Calculations on SrLaRh4 [F-43m, cubic] with r2SCAN yield a nearest neighbours (Rh–Rh) of 2.71 Å, a nearest neighbours (La–Rh) of 3.18 Å and a nearest neighbours (Sr–Rh) of 3.18 Å. Calculations on CuSc2(P2O7)2 [P21/c, monoclinic] with r2SCAN yield an elastic constant (C46) of 8.1 GPa. With r2SCAN, we obtain for Pt7InGe2 [I4/mmm] a volume of 16.4 Å³ per atom. With r2SCAN, we obtain for Mo8P5 [Pm, monoclinic] a mean interband ε2 from 800 to 2500 nm of 50. With r2SCAN, we obtain for FrCuF3 [I4/mcm, tetragonal] a hole mass (in the ab plane) of 3.3 m_e. With r2SCAN+U, we obtain for K2Fe(SO4)F3 [Pbcn, orthorhombic] an elastic constant (C44) of 13.5 GPa, an elastic constant (C55) of 15.3 GPa and an elastic constant (C66) of 14.7 GPa. With r2SCAN, we obtain for Nb14RhPd [Cmmm, orthorhombic] a unscreened plasma energy of free electrons of 5.12 eV, a least unscreened plasma energy over polarisations of 4.49 eV, a lowest plasmon of 11.34 eV, a plasmonic quality −ε1/ε2 at 633 nm of 0.43, a sunlight absorbed by an opaque piece of 30 % and a daylight through a 10 nm film of 18 %. With r2SCAN+rVV10, we obtain for AgHIBr [R3m, rhombohedral] a calculated least direct gap with spin-orbit coupling of 2.10 eV.